Calculated properties

compound	symmetry	case	theory	remark	result
gas-phase reaction Sc(Me-amd)3 → Sc(Me-amd)2 + Me-amd	-	Me-amd: N,N'-dimethylacetamidinate	a collision-limit estimate on ωB97M(2)//PBE0-D3(BJ) with Lindemann falloff	not checked against measurements	log k upper limit (base 10, k in s⁻¹) at 300 °C and 100 Pa N₂ -22.1
amorphous InGaZnO_x (In/Ga/Zn molar ratio 10/1/1)	-	O atom (neighbours Ga at 1.85 Å (which has 4 O), Zn at 1.99 Å (4 O), In at 2.17 Å (6 O), In at 2.43 Å (4 O); 3.06 Å from the defect) at an O vacancy holding two H (charge 0; as two H on metals; the missing O was bonded to 3 In and 1 Ga; nearest metals Ga at 1.8 Å, In at 2.3 Å, In at 2.4 Å, In at 2.5 Å and In at 3.6 Å)	DFT (r2SCAN)	not checked against measurements; a learned potential made the glass; includes a lasting rearrangement of the glass; with the core hole its sign may differ	O 1s BE shift (initial state only) vs. mean O BE of the defect-free film 0.10 eV; initial-state chemical shift of the O 1s XPS binding energy from the same atom's defect-free value -0.49 eV
V_Si near the interface of SiO₂ on strain-relaxed Si₀.₅Ge₀.₅(001)	-	1.8 Å into the Si0.5Ge0.5 from interface 2, at a site bonded to 1 Ge + 1 O + 2 Si	hybrid DFT (HSE06)	one site in one model; shallow levels aren't counted; the defect moves or rebonds away from this site; includes a wider rearrangement of the stack	equilibrium trap charge state with the Fermi level at Ev of Si₀.₅Ge₀.₅ 1 e; stable defect charge state at EF = EC of Si₀.₅Ge₀.₅ -2 e
gas-phase dissociation NiCl2(tmeda) → NiCl2 + tmeda	-	tmeda: tetramethylethylenediamine	r2SCAN-D4//ωB97X-D3(BJ)	not checked against measurements	BDE at 0 K 2.32 eV
monoclinic ZrO2	P21/c	Te on O's site, charge +1, spin 1/2, on the O site with 3 Zr at a mean 2.09 Å, about C1 symmetry, nucleus: O with 4 Zr at 2.18 to 2.30 Å and 1 O at 2.51 Å, 2.88 Å from the atom with the most spin	r2SCAN on HSE06 geometries	this charge is never the stable one	Voronoi spin population of the atom 0.054 electrons
SiH₃CH₃* → SiH₂CH₃* + H* on the Si-terminated CoSi₂(111) surface with 6.3 CH₂CHCH₂/nm² preadsorbed	-	1.12 nm² cell	harmonic transition-state theory on optB88-vdW//rev-vdW-DF2	the same calculation in rev-vdW-DF2 missed its lab check on clean surfaces' barriers; the surface itself rearranges; the search may have missed a lower arrangement of the layer; no saddle was found on the path	200 °C forward rate constant, log10(k/s⁻¹) -11.0; 300 °C forward rate constant, log10(k/s⁻¹) -7.0; 400 °C forward rate constant, log10(k/s⁻¹) -4.2; common logarithm of the reaction probability per surface collision from the gas phase at 300 °C, layer blocking not included -18.1
Si0.5Ge0.5(100)-(2×1), with one Cl on each dimer atom	-	etch step (*Ge)2GeCl2 → the surface without it + GeCl2(g) (GeCl2 leaving; once the site has reacted with 1 HCl), at the Ge that starts bonded to Cl at 2.17, Cl at 2.18, Ge at 2.45 and Ge at 2.46 Å, whose 2.45 Å bond breaks, whose 2.46 Å bond breaks, 1.22 nm² cell	transition-state theory on RPBE//r2SCAN+rVV10	r2SCAN+rVV10 missed its lab check on barriers; includes the strain of a crowded layer; one random arrangement of the alloy; the products lie above the transition state; this method's largest rise lies between other states	base-10 logarithm of the rate constant k (s⁻¹) for crossing the activation barrier at 25 °C 5.3; base-10 logarithm of the rate constant k (s⁻¹) for crossing the activation barrier at 250 °C 9.3; base-10 logarithm of the rate constant k (s⁻¹) for crossing the activation barrier at 600 °C 11.5
O vacancy near the amorphous La₂O₃/amorphous SiO₂ interface	-	4.1 Å into the amorphous La2O3 from interface 1, at a site bonded to 4 La	TASK	one site in one model; a nearby site is lower; a lower state of another sort isn't counted; not converged with the cell's size; a lower structure may be missing; the same calculation in HSE06 missed its lab check	defect effective U parameter centered on charge state +1 0.99 eV
gaseous CrI	-	name: chromium monoiodide	binary-encounter-Bethe (BEB) theory on Hartree-Fock orbitals with an ωB97M-V threshold	not checked against measurements; its ionization threshold is unsure	rate coefficient for ionization by electron impact (Maxwell–Boltzmann distribution, k_BT_e = 2 eV) 1.1e-15 m³/s; rate coefficient for ionization by electron impact (Maxwell–Boltzmann distribution, k_BT_e = 3 eV) 6.3e-15 m³/s; rate coefficient for ionization by electron impact (Maxwell–Boltzmann distribution, k_BT_e = 5 eV) 2.9e-14 m³/s; rate coefficient for ionization by electron impact (Maxwell–Boltzmann distribution, k_BT_e = 10 eV) 1.1e-13 m³/s
amorphous InGaZnO_x (In/Ga/Zn molar ratio 2/1/1)	-	Zn atom (bonded to 4 O; 3.10 Å from the defect) at interstitial H (charge +1; as a hydroxyl; nearest metals Ga at 2.4 Å, Ga at 2.6 Å, Ga at 2.8 Å, In at 3.1 Å and Zn at 3.1 Å)	DFT (r2SCAN)	not checked against measurements; a learned potential made the glass; without the cell's charged background, about 0.2 eV higher per unit of positive charge; with the core hole its sign may differ	Zn 1s BE shift (initial state only) vs. mean Zn BE of the defect-free film 0.06 eV; initial-state chemical shift of the Zn 1s XPS binding energy from the same atom's defect-free value -0.02 eV
Si(OEt)4 adsorbed on fluorinated rutile SnO2(110), with 4.7 terminal F and 4.7 bridging F per nm²	-	coverage 0.78 per nm², intact	r2SCAN+rVV10	the gap nearly closes, so it's sensitive to the cell and method	deformation energy of the surface 0.04 eV; adsorbate deformation energy 0.14 eV; interaction energy of the deformed adsorbate and surface -1.07 eV; nonlocal dispersion contribution to the adsorption energy -0.57 eV
CaTiO₃/CaHfO₃ superlattice (perovskite structure, (001) orientation)	-	1 and 1 cation planes in turn, stress-free, space group P21, pseudocubic axes a ≤ b	DFT-PBEsol	the same calculation in r2SCAN+rVV10 missed its lab check; the cell is polar, so this may be a frozen ferroelectric's response	polar soft-mode frequency ωSM along a 95 1/cm; soft phonon frequency for polarization along b 142 1/cm; frequency of the soft mode polarized along c 171 1/cm; fraction of the a-axis ionic permittivity due to the soft mode 0.11; ratio of the soft-mode dielectric strength to the ionic permittivity along b 0.14; soft-mode dielectric strength normalised to the sum over all polar phonons (E ∥ c) 0.12
Si2Cl6 adsorbed on Si-terminated TaSi2(10-12) precovered with 5.2 I per nm²	-	1.53 nm² cell	rev-vdW-DF2	this method missed its lab check on clean surfaces	surface binding energy of the adsorbate, Eb (negative if bound) -0.57 eV; ΔΔE_ads vs. clean surface (positive = weaker binding) -0.05 eV
NH₂ on O-precovered Pt(111) (quarter monolayer, fcc hollows, 2×2 periodicity)	-	coverage 0.94 per nm², intact	r2SCAN+rVV10	-	deformation energy of the surface 0.72 eV; adsorbate deformation energy 0.04 eV; interaction energy of the deformed adsorbate and surface -3.06 eV; nonlocal dispersion contribution to the adsorption energy -0.16 eV; change in vibrational zero-point energy (ZPE) due to adsorption 0.24 eV; maximum adsorbate vibrational wavenumber (harmonic approximation) 3536 1/cm
In-Zn-O in the amorphous phase (In:Zn at. ratio 1:2)	-	O atom (bonded to 3 In; 3.13 Å from the defect) at an O vacancy (charge +2; the missing O was bonded to 2 In and 2 Zn; nearest metals Zn at 2.2 Å, Zn at 2.7 Å, In at 2.8 Å, In at 3.0 Å and Zn at 3.1 Å)	DFT (r2SCAN)	such values missed their lab check; a learned potential made the glass	C_Q (e²qQ/h) of ¹⁷O 4.60 MHz; quadrupolar asymmetry 0.62
amorphous InGaZnO_x (In/Ga/Zn molar ratio 5/1/6)	-	O atom (bonded to 3 In and 1 Ga; 3.87 Å from the defect) at an O vacancy with one H 3.7 Å away (charge -1; as H on metal; the missing O was bonded to 2 In and 2 Zn; the metals nearest to the vacant site are Zn at 1.8 Å, In at 2.0 Å, Zn at 2.3 Å, In at 2.7 Å and In at 3.4 Å)	DFT (r2SCAN)	such values missed their lab check; a learned potential made the glass; it may ionize in a larger cell; metals trap two of the electrons, and in HSE06 such forms are almost never as stable as charge +1	C_Q (e²qQ/h) of ¹⁷O -1.76 MHz; quadrupolar asymmetry 0.58
RuO4 adsorbed on Ru/Si-terminated CsCl-type RuSi(110) precovered with 16.5 Ru per nm²	-	0.97 nm² cell	r2SCAN+rVV10//rev-vdW-DF2	the same calculation in rev-vdW-DF2 missed its lab check on clean surfaces; the surface itself rearranges; may include the slab's own magnetism; it may split as it lands	surface binding energy of the adsorbate, Eb (negative if bound) -7.85 eV; ΔΔE_ads vs. clean surface (positive = weaker binding) -2.41 eV
Rh–(cyclic CH₂CHCHCHCHCH) fragment on the Rh(100) surface	-	-	rev-vdW-DF2	a bond is so stretched that an adsorbate may be little more than its pieces	shortest Rh(adsorbate)–Rh(surface) bond length 2.50 Å; d(C_ads–Rh_surf), shortest 2.12 Å; longest intra-adsorbate C-C bond length 1.52 Å
thermal ALD of RhAl on Al/Rh-terminated RhAl(110) using RhF₆, Al(CH₃)₂Cl and H₂ in sequence	-	doses: 10 Pa for 2 s then 100 Pa for 10 s then 100 Pa for 10 s, with 5 s purges	a mean-field microkinetic model on r2SCAN+rVV10//rev-vdW-DF2 (worse than guessing on published processes)	this model missed its lab check; the window may not be saturated; saturation is unsure, as dense layers rebuild the surface; a dose's limit may be the assumed depth at some temperatures; near this end, the cycles swing, perhaps falsely, and their mean is taken	lower limit of the ALD temperature window (scanned from 50 to 400 °C) 350 °C
Fe/Ru(0001) (single adatom, 1 ML H in fcc hollows)	-	-	rev-vdW-DF2	the same calculation in r2SCAN+rVV10 missed its lab check on metal adatoms	energy change on adsorbing an isolated atom on the surface (negative if bound) -3.322 eV
interstitial Sn in Si-rich a-SiN:H (13 at.% H)	-	charge +4, Fermi level at mid-gap, mean over cells' lowest sites	DFT (r2SCAN)	not checked against measurements; the glass is a bond-switching model; charge or spin leaves the guest in some cells	formation energy in the Sn-rich limit (bulk Sn reference) 7.18 eV; solution energy referenced to the isolated Sn atom 4.06 eV
bixbyite indium oxide	Ia3̄	zirconium-vacancy pair (Zr_In–V_In), charge -1, spin 1/2, on the In site with 6 O at a mean 2.18 Å and the In site with 6 O at a mean 2.19 Å, about C1 symmetry, nucleus: In with 6 O at 2.10 to 2.27 Å, 2.22 Å from the atom with the most spin	PBEsol on HSE06 geometries	this charge is never the stable one; the isotropic part lacks core polarization	Fermi contact hyperfine parameter a of ¹¹⁵In -88.9 MHz; b(¹¹⁵In) (A∥ = a + 2b) -2.32 MHz
amorphous In-Ga-Zn oxide (In:Ga:Zn = 2:2:1)	-	Zn atom (neighbours O at 1.85, 1.93, 2.03 and 2.15 Å; nearest metal Ga at 2.71 Å; 2.89 Å from the defect) at interstitial H (charge +1; as a hydroxyl; nearest metals In at 2.7 Å, Zn at 2.9 Å, In at 3.0 Å, Zn at 3.0 Å and In at 3.0 Å)	r2SCAN ΔSCF	not checked against measurements; a learned potential made the glass; includes a lasting rearrangement of the glass; without the cell's charged background, about 0.2 eV higher per unit of positive charge	EB(Zn 2p) − ⟨EB(Zn 2p, defect-free film)⟩ 0.45 eV
Ga-Zn-O in the amorphous phase (Ga:Zn at. ratio 1:1)	-	Zn atom (with a share of the trapped electrons; neighbours O at 1.93, 2.08 and 2.11 Å; nearest metal Ga at 2.39 Å; 1.62 Å from the defect) at an O vacancy with one H 2.4 Å away (charge -1; as H on metal; the missing O was bonded to 1 Ga and 2 Zn; the metals nearest to the vacant site are Ga at 1.4 Å, Zn at 1.6 Å, Zn at 1.7 Å, Ga at 3.3 Å and Ga at 3.4 Å)	HSE06 on r2SCAN geometries	such values missed their lab check; a learned potential made the glass; metals trap two of the electrons	C_Q(⁶⁷Zn) -29.6 MHz; quadrupolar asymmetry 0.29